Calculated properties

amorphous SiO$_2$ with 4.1 OH/nm², band of the N-C stretch of CH3 bonded to N (mixed with the C-C stretch of CH3 bonded to C; the lower in wavenumber of 2 such; 2 modes per cell) at the reacting site before the step O-H* + O-Hf(NEtMe)3* → (O)2Hf(NEtMe)2* + HNEtMe (earlier: Hf(NEtMe)4 binds at O-H and loses NEtMe as HNEtMe), cell area 1.5 nm² by r²SCAN+rVV10 (remark: one small patch, and a learned potential made the glass) -> average length of the stretching bonds 1.459 Å, Cartesian spring constant between the bonded atoms along the internuclear axis 19.0 eV/Å², weight of the assigned motion in the band 26 %
hydroxyl-covered (0001) face of alpha-Al$_2$O$_3$ with 15.3 bridged OH groups/nm², band of the O-H stretch of OH bonded to two Al (the lower in wavenumber of 2 such; one mode per cell) at the reacting site before the step O-H* + SiMe3Cl → O-SiMe3* + HCl, cell area 1.4 nm² by rev-vdW-DF2 -> average length of the stretching bonds 0.972 Å
otherwise H-covered Si(001)-2×1, band of the Ge-Si stretch of SiH3 bonded to Ge (2 modes per cell) at the reacting site after the step Si2H6(g) → SiH3* + SiH3* (at neighbouring atoms of two dimers in one row (bare Ge and bare Ge)), 2.4 nm² cell by r²SCAN+rVV10 (remark: the product may have lower forms) -> average length of the stretching bonds 2.377 Å, Cartesian spring constant between the bonded atoms along the internuclear axis 8.5 eV/Å²
hydroxylated m-HfO$_2$($\bar{1}$11) with 2.3 terminal and 2.3 bridging OH groups per nm², band of the Hf-O stretch of OH bonded to Hf (mixed with the torsion of OH bonded to Hf; 3 modes per cell), cell area 1.3 nm² by rev-vdW-DF2 -> average length of the stretching bonds 2.050 Å
Ge(100)-(2×1):H with one H bonded to each Ge of every dimer, band of the antisymmetric Hf-N stretch of N bonded to two C and Hf (mixed with the rock of CH3 bonded to N; 2 modes per cell) at the reacting site after the step Ge-H* + Hf(NMe2)4 → Ge-Hf(NMe2)3* + HNMe2, cell area 1.3 nm² by rev-vdW-DF2 (remark: the product may have lower forms) -> average length of the stretching bonds 2.013 Å
β-Si$_3$N$_4$(10$\bar{1}$0) with surface densities of 4.5 nm⁻² for NH$_2$ and 4.5 nm⁻² for NH, band of the Si-N stretch of NH2 bonded to Si (mixed with the motion of the slab's own bonds; 3 modes per cell), cell area 1.3 nm² by rev-vdW-DF2 -> average length of the stretching bonds 1.742 Å
hydroxylated (0001) surface of wurtzite ZnO with 5.6 bridging OH groups per nm², band of the O-H stretch of OH bonded to three Zn (one mode per cell) at the reacting site after the step O-H* + SiMe3(NMe2) → O-SiMe3* + HNMe2, cell area 1.1 nm² by PBEsol (remark: the slab has an unscreened polarization field; the product may have lower forms) -> average length of the stretching bonds 0.973 Å
AlN(10-10), with one NH2 on each top Al and one H on each top N, band of the N-H stretch of weakly hydrogen-bonded NH bonded to three Al (2 modes per cell) at the reacting site before the step N-H* + HfCl4 → N-HfCl3* + HCl, 0.9 nm² cell by rev-vdW-DF2 -> average length of the stretching bonds 1.040 Å
clean Si0.5Ge0.5(001)-2×1, band of the Si-H stretch of SiH bonded to two Cl and Si (one mode per cell) at the reacting site after the step SiH2Cl2(g) → SiHCl2* + H* (at the two atoms of one dimer (bare Si and bare Si)), 2.5 nm² cell by r²SCAN+rVV10 (remark: the product may have lower forms) -> average length of the stretching bonds 1.481 Å, Cartesian spring constant between the bonded atoms along the internuclear axis 17.1 eV/Å²